Computed values

* reaction Co(acac)3(g) + 2 SiH4(g) → CoSi2(s) + 3 CH3CCH(g) + 6 CO(g) + 17/2 H2(g), acac: acetylacetonate: optB88-vdW//rev-vdW-DF2 (remark: this method missed its lab check, putting depositions too far uphill) electronic contribution to the reaction energy 13.32 eV, Gibbs reaction energy at 200 °C, all gases at 1 bar each 1.45 eV, Gibbs reaction energy at 300 °C, all gases at 1 bar each -0.65 eV, Gibbs reaction energy at 400 °C, all gases at 1 bar each -2.76 eV
* the reaction 5/3 Al(CH3CH(CH2)CH3)3(g) + Co(tmeda)Cl2(g) → CoAl(s) + 2/3 AlCl3(g) + tmeda(g) + 5 CH3C(CH2)CH3(g) + 5/2 H2(g), tmeda: tetramethylethylenediamine: rev-vdW-DF2 (remark: this method missed its lab check, putting depositions too far uphill) electronic contribution to the reaction energy 0.84 eV, Gibbs reaction energy at 200 °C, all gases at 1 bar each -4.46 eV, Gibbs reaction energy at 300 °C, all gases at 1 bar each -5.39 eV, Gibbs reaction energy at 400 °C, all gases at 1 bar each -6.33 eV
* reaction RuCp2(g) + 17/7 Al(CH3)3(g) → RuAl(s) + 10/7 Al(CH3)2Cp(g) + CpH(g) + 1/2 H2(g) + 16/7 CH4(g): rev-vdW-DF2 (remark: this method missed its lab check, putting depositions too far uphill) electronic contribution to the reaction energy -2.02 eV, Gibbs reaction energy at 200 °C, all gases at 1 bar each -2.80 eV, Gibbs reaction energy at 300 °C, all gases at 1 bar each -2.96 eV, Gibbs reaction energy at 400 °C, all gases at 1 bar each -3.11 eV
* reaction WH2Cp2(g) + 20 N2O(g) → W(s) + 10 CO2(g) + 6 H2(g) + 20 N2(g): optB88-vdW//rev-vdW-DF2 (remark: this method missed its lab check, putting depositions too far uphill) electronic contribution to the reaction energy -48.37 eV, Gibbs reaction energy at 200 °C, all gases at 1 bar each -60.21 eV, Gibbs reaction energy at 300 °C, all gases at 1 bar each -62.31 eV, Gibbs reaction energy at 400 °C, all gases at 1 bar each -64.46 eV
* reaction HfBr4(gas) + 2 SiH4(gas) ⟶ HfSi2(solid) + 2 H2(gas) + 4 HBr(gas): RPBE//rev-vdW-DF2 (remark: this method missed its lab check, putting depositions too far uphill) electronic contribution to the reaction energy 3.92 eV, Gibbs reaction energy at 200 °C, all gases at 1 bar each 2.17 eV, Gibbs reaction energy at 300 °C, all gases at 1 bar each 1.84 eV, Gibbs reaction energy at 400 °C, all gases at 1 bar each 1.50 eV
* reaction Co(iPr-amd)2(g) + 12 HCOOH(g) → Co(s) + 4 HCN(g) + 24 CO(g) + 27 H2(g), iPr-amd: N,N'-diisopropylacetamidinate: r2SCAN+rVV10//rev-vdW-DF2 (remark: this method missed its lab check, putting depositions too far uphill) electronic contribution to the reaction energy 44.42 eV, Gibbs reaction energy at 200 °C, all gases at 1 bar each 9.48 eV, Gibbs reaction energy at 300 °C, all gases at 1 bar each 3.67 eV, Gibbs reaction energy at 400 °C, all gases at 1 bar each -2.17 eV
* reaction Cu(dmap)2(g) + 2 Al(C2H5)3(g) → Cu(s) + 2 Al(C2H5)2(dmap)(g) + 2 C2H4(g) + H2(g), dmap: 1-dimethylamino-2-propoxide: optB88-vdW//rev-vdW-DF2 (remark: this method missed its lab check, putting depositions too far uphill) electronic contribution to the reaction energy -3.13 eV, Gibbs reaction energy at 200 °C, all gases at 1 bar each -4.31 eV, Gibbs reaction energy at 300 °C, all gases at 1 bar each -4.51 eV, Gibbs reaction energy at 400 °C, all gases at 1 bar each -4.71 eV
* reaction 1/2 ZrSi2(s) + SiH2Cl2(g) → 2 Si(s) + 1/2 ZrCl4(g) + H2(g): r2SCAN+rVV10//rev-vdW-DF2 (remark: this method missed its lab check, putting depositions too far uphill) electronic contribution to the reaction energy -0.39 eV, Gibbs reaction energy at 200 °C, all gases at 1 bar each -0.64 eV, Gibbs reaction energy at 300 °C, all gases at 1 bar each -0.68 eV, Gibbs reaction energy at 400 °C, all gases at 1 bar each -0.73 eV
* reaction 31 Ni(CH2CHCH2)2(g) + 6 Si2Cl6(g) + 18 H2(g) → Ni31Si12(s) + 31 CH3CHCH2(g) + 31 CH2CCH2(g) + 36 HCl(g): optB88-vdW//rev-vdW-DF2 (remark: this method missed its lab check, putting depositions too far uphill) electronic contribution to the reaction energy 14.69 eV, Gibbs reaction energy at 200 °C, all gases at 1 bar each -22.62 eV, Gibbs reaction energy at 300 °C, all gases at 1 bar each -29.97 eV, Gibbs reaction energy at 400 °C, all gases at 1 bar each -37.21 eV
* reaction Sc(Me-amd)Cp2(g) + 5/2 [AlI3]2(g) + 6 H2(g) → Al3Sc(s) + 2 AlCp(g) + CH3NCCH2(g) + HCN(g) + 15 HI(g), Me-amd: N,N'-dimethylacetamidinate: optB88-vdW//rev-vdW-DF2 (remark: this method missed its lab check, putting depositions too far uphill) electronic contribution to the reaction energy 24.55 eV, Gibbs reaction energy at 200 °C, all gases at 1 bar each 16.69 eV, Gibbs reaction energy at 300 °C, all gases at 1 bar each 15.28 eV, Gibbs reaction energy at 400 °C, all gases at 1 bar each 13.88 eV
* the reaction Ni(Me-amd)2(g) → Ni(s) + 7/2 C(s) + 2 N2(g) + 9/2 CH4(g), Me-amd: N,N'-dimethylacetamidinate: rev-vdW-DF2 (remark: this method missed its lab check, putting depositions too far uphill) electronic contribution to the reaction energy -3.62 eV, Gibbs reaction energy at 200 °C, all gases at 1 bar each -7.42 eV, Gibbs reaction energy at 300 °C, all gases at 1 bar each -8.11 eV, Gibbs reaction energy at 400 °C, all gases at 1 bar each -8.79 eV
* reaction 5 TaCl5(g) + 7/2 H2(g) + 6 NH3(g) → Ta5N6(s) + 25 HCl(g): optB88-vdW//rev-vdW-DF2 (remark: this method missed its lab check, putting depositions too far uphill) electronic contribution to the reaction energy 11.93 eV, Gibbs reaction energy at 200 °C, all gases at 1 bar each 4.16 eV, Gibbs reaction energy at 300 °C, all gases at 1 bar each 2.91 eV, Gibbs reaction energy at 400 °C, all gases at 1 bar each 1.65 eV
* reaction 2 Co(acac)2(g) + 7 Si2Cl6(g) → Co2Si(s) + 13 SiCl2(g) + 6 C2H2(g) + 8 CO(g) + 16 HCl(g), acac: acetylacetonate: rev-vdW-DF2 (remark: this method missed its lab check, putting depositions too far uphill) electronic contribution to the reaction energy 55.37 eV, Gibbs reaction energy at 200 °C, all gases at 1 bar each 26.21 eV, Gibbs reaction energy at 300 °C, all gases at 1 bar each 20.89 eV, Gibbs reaction energy at 400 °C, all gases at 1 bar each 15.60 eV
* the reaction Co(iPr-dad)2(g) + SiH4(g) → CoSi(s) + iPr-dad(g) + CH3CH(CH3)NCCHNC(CH3)CH3(g) + 3 H2(g), iPr-dad: 1,4-diisopropyl-1,4-diazabutadiene: rev-vdW-DF2 (remark: this method missed its lab check, putting depositions too far uphill) electronic contribution to the reaction energy 0.72 eV, Gibbs reaction energy at 200 °C, all gases at 1 bar each -1.78 eV, Gibbs reaction energy at 300 °C, all gases at 1 bar each -2.23 eV, Gibbs reaction energy at 400 °C, all gases at 1 bar each -2.68 eV
* reaction MoBr4(g) + 12 SiHCl3(g) → MoSi2(s) + 4 SiBrCl3(g) + 6 SiCl4(g) + 6 H2(g): rev-vdW-DF2 (remark: this method missed its lab check, putting depositions too far uphill) electronic contribution to the reaction energy -3.33 eV, Gibbs reaction energy at 200 °C, all gases at 1 bar each -4.17 eV, Gibbs reaction energy at 300 °C, all gases at 1 bar each -4.30 eV, Gibbs reaction energy at 400 °C, all gases at 1 bar each -4.44 eV
* reaction Rh(acac)3(g) + 69/2 O3(g) → Rh(s) + 15 CO2(g) + 69/2 O2(g) + 21/2 H2O(g), acac: acetylacetonate: rev-vdW-DF2 (remark: this method missed its lab check, putting depositions too far uphill) electronic contribution to the reaction energy -115.92 eV, Gibbs reaction energy at 200 °C, all gases at 1 bar each -132.51 eV, Gibbs reaction energy at 300 °C, all gases at 1 bar each -136.05 eV, Gibbs reaction energy at 400 °C, all gases at 1 bar each -139.50 eV
* the reaction Ru(chd)(CO)3(g) + 4/3 O3(g) → Ru(s) + C6H6(g) + 3 CO2(g) + H2O(g), chd: 1,3-cyclohexadiene: optB88-vdW//rev-vdW-DF2 (remark: this method missed its lab check, putting depositions too far uphill) electronic contribution to the reaction energy -11.16 eV, Gibbs reaction energy at 200 °C, all gases at 1 bar each -12.69 eV, Gibbs reaction energy at 300 °C, all gases at 1 bar each -13.02 eV, Gibbs reaction energy at 400 °C, all gases at 1 bar each -13.34 eV
* the reaction Pt(acac)2(g) + 3/4 CH3CH(CH3)OH(g) → Pt(s) + 7/4 Hacac(g) + 3/4 CH3C(CH3)O(g) + 3/8 C2H4(g) + 1/2 CO(g), Hacac: acetylacetone (enol), acac: acetylacetonate: r2SCAN+rVV10//rev-vdW-DF2 (remark: this method missed its lab check, putting depositions too far uphill) electronic contribution to the reaction energy -0.05 eV, Gibbs reaction energy at 200 °C, all gases at 1 bar each -1.64 eV, Gibbs reaction energy at 300 °C, all gases at 1 bar each -1.94 eV, Gibbs reaction energy at 400 °C, all gases at 1 bar each -2.22 eV
* the reaction Ni(Me-amd)2(g) + 3 Al(CH3)3(g) → NiAl(s) + 2 Al(Me-amd)(CH3)2(g) + 5 CH3(g), Me-amd: N,N'-dimethylacetamidinate: RPBE//rev-vdW-DF2 (remark: this method missed its lab check, putting depositions too far uphill) electronic contribution to the reaction energy 3.45 eV, Gibbs reaction energy at 200 °C, all gases at 1 bar each 1.29 eV, Gibbs reaction energy at 300 °C, all gases at 1 bar each 0.91 eV, Gibbs reaction energy at 400 °C, all gases at 1 bar each 0.54 eV
* reaction Ir(hfac)(CO)2(g) + 10 H2O(g) → Ir(s) + 7 CO2(g) + 15/2 H2(g) + 6 HF(g), hfac: hexafluoroacetylacetonate: rev-vdW-DF2 (remark: this method missed its lab check, putting depositions too far uphill) electronic contribution to the reaction energy -0.28 eV, Gibbs reaction energy at 200 °C, all gases at 1 bar each -7.42 eV, Gibbs reaction energy at 300 °C, all gases at 1 bar each -8.58 eV, Gibbs reaction energy at 400 °C, all gases at 1 bar each -9.76 eV
* reaction 22 TiSi(s) + Ti(N(CH3)2)4(g) → 11 TiSi2(s) + 8 TiC(s) + 4 TiN(s) + 12 H2(g): RPBE//rev-vdW-DF2 (remark: this method missed its lab check, putting depositions too far uphill) electronic contribution to the reaction energy -3.68 eV, Gibbs reaction energy at 200 °C, all gases at 1 bar each -12.32 eV, Gibbs reaction energy at 300 °C, all gases at 1 bar each -13.54 eV, Gibbs reaction energy at 400 °C, all gases at 1 bar each -14.78 eV
* reaction 3 TaSi2(s) + TaH3Cp2(g) → 6 SiC(s) + 4 TaC(s) + 13/2 H2(g): rev-vdW-DF2 (remark: this method missed its lab check, putting depositions too far uphill) electronic contribution to the reaction energy -5.45 eV, Gibbs reaction energy at 200 °C, all gases at 1 bar each -9.42 eV, Gibbs reaction energy at 300 °C, all gases at 1 bar each -9.99 eV, Gibbs reaction energy at 400 °C, all gases at 1 bar each -10.57 eV
* the reaction NiCp(NO)(g) + 23/4 O2(g) → Ni(s) + 5 CO2(g) + 1/2 N2(g) + 5/2 H2O(g): optB88-vdW//rev-vdW-DF2 (remark: this method missed its lab check, putting depositions too far uphill) electronic contribution to the reaction energy -26.42 eV, Gibbs reaction energy at 200 °C, all gases at 1 bar each -26.96 eV, Gibbs reaction energy at 300 °C, all gases at 1 bar each -27.11 eV, Gibbs reaction energy at 400 °C, all gases at 1 bar each -27.26 eV
* reaction 20 Mo(s) + MoCp2Cl2(g) → MoCl2(s) + 10 Mo2C(s) + 5 H2(g): RPBE//rev-vdW-DF2 (remark: this method missed its lab check, putting depositions too far uphill) electronic contribution to the reaction energy -4.58 eV, Gibbs reaction energy at 200 °C, all gases at 1 bar each -7.94 eV, Gibbs reaction energy at 300 °C, all gases at 1 bar each -8.35 eV, Gibbs reaction energy at 400 °C, all gases at 1 bar each -8.80 eV